First-principles data

crystal  symmetry  system  theory  remark  result  observed
ZrGeO4  P4/nbm  -  SevenNet-0 (machine-learned potential)  -  G_VRH 70.37 GPa; VRH-averaged elastic modulus E 191.1 GPa; Poisson's ratio (Voigt–Reuss–Hill average) 0.357; v_L (polycrystal) 7.349 km/s; transverse sound velocity v_t of the polycrystalline aggregate 3.461 km/s; elastic Debye temperature θ_D 525.7 K  -
SrPbPCl  -  sheet  DFT-PBEsol  doubtful  electron affinity (EA) 4.45 eV  -
ClZr  -  ultrathin sheet, +1.6% biaxial strain in its plane  DFT (LDA)  -  strain-induced change in total energy 5.185 meV/atom; avg. in-plane σ_2D (tension > 0) 2.066 N/m  -
AlInPSb  Pmm2, No. 25  -  GW (G0W0@LDA)  -  theoretical minimum direct band gap 0.515 eV  -
CCrTe  Pmn2₁, No. 31  -  DFT (LDA)  -  density of states within about 0.2 eV of the Fermi energy 0.343 states/eV per atom; spin polarization near the Fermi level 67.68 %; maximum local spin moment 2.551 μB  -
H₄MgO₄Zn  C2/m, No. 12  -  LDA+U  -  cell volume per atom 7.4 Å3/atom  -
CoCu₂SnTe₄  C2, No. 5  -  TPSS  -  cell volume per atom 28.1 Å3/atom  -
beta-N₄Si₃  -  started as P63  PBE0  -  theoretical bandgap energy 6.55 eV  N4Si3 (amorphous): band gap 5.0 eV (approximate value)